compound & space group & case & experiment & functional & remark & result \\
\hline
Sr2VBr6 & C2/m & temperature: 300 & - & Boltzmann equation in r2SCAN+U+rVV10 & without scattering by spins & r2SCAN+U BTE lattice thermal conductivity κ$_{lat}$ at room temperature, averaged over x, y and z 1.79 W m⁻¹ K⁻¹; κ$_{lat}$ along the lowest-conductivity axis (T = 300 K, BTE, r²SCAN+U) 0.97 W m⁻¹ K⁻¹ \\
SrSn3S4 & R-3m & - & - & hybrid DFT (HSE06) & - & computed E$_{g}$ (direct) 0.55 eV \\
Nb2SbS10 & P21212 & - & - & r2SCAN+D4 & - & E$_{f}$ -0.6 eV per atom \\
MgB2O4 & P21/c & temperature: 300, mass of: Mg, mass: 6.0 & - & Boltzmann equation in r2SCAN, with Mg's mass set to 6 & - & orientation-averaged phonon thermal conductivity at room temperature from the Boltzmann transport equation using r²SCAN and a modified mass for one element 4.20 W m⁻¹ K⁻¹; lattice thermal conductivity along the most conductive direction at room temperature (BTE, r2SCAN, atomic mass of one element changed) 4.59 W m⁻¹ K⁻¹; minimum over directions of the lattice thermal conductivity κ$_{l}$ at room temperature from r2SCAN Boltzmann transport with mass substitution on one element 3.80 W m⁻¹ K⁻¹; κ$_{lat}$ anisotropy ratio (max/min) at room temperature from the r2SCAN phonon BTE with mass substitution on a single element 1.21; isotopically pure average lattice thermal conductivity at room temperature (r2SCAN, BTE, one element's mass changed) 4.23 W m⁻¹ K⁻¹; r²SCAN BTE mode-averaged phonon linewidth normalized by frequency at room temperature with mass substitution on one element 2.09 % \\
delta-strontium metasilicate & - & - & SrSiO3 (monoclinic, C2/c): density 3.65 g/cm³ & DFT (r2SCAN) & - & density ρ 3.66 g/cm^3; decomposition energy ΔE$_{d}$ (compound minus competing phases) 38 meV/atom; cohesive energy of the solid 6.23 eV per atom \\
La3Ga3Al & C2/m & - & - & r2SCAN+rVV10 & - & width of the photon-energy range with indefinite permittivity 0.00 eV; C* value in CIELAB colour space 1; perceptual lightness L* 79; a* -1; yellowness (b*) -1; minimum plasma energy over polarizations 1.60 eV \\
K5AsS4Br2 & Amm2 & (111) surface & - & r2SCAN+rVV10 & - & surface energy per unit area 0.3 J/m2 \\
ScRuSn & I4/mmm & - & - & DFT (r2SCAN) & - & width of the photon-energy range with indefinite permittivity 0.01 eV; C* value in CIELAB colour space 6; perceptual lightness L* 78; a* -6; yellowness (b*) 2; minimum plasma energy over polarizations 1.60 eV \\
LiNiCu$_{3}$ intermetallic & Cmcm, no. 63 & - & - & r2SCAN, from the optical spectrum & - & ω$_{p}$,intra 5.40 eV \\
Ni$_{3}$InGe$_{2}$ (nickel indium germanide) & P6/mmm, no. 191 & compare: mixture & - & RPBE against the same mixture relaxed again & - & RPBE formation energy with respect to the mixture of competing phases -16 meV/atom \\
Co$_{3}$NiAlGe$_{3}$ (cobalt nickel aluminum germanide) & R3, no. 146 & - & - & DFT (r2SCAN) & - & E$_{f}$ -0.2 eV per atom \\
β-Nb2N & P-31m & - & - & DFT (r2SCAN) & - & lowest principal value of ρ$_{e}$-ph at room temperature from r2SCAN with any correction for spin-orbit interaction 27.18 μΩ cm \\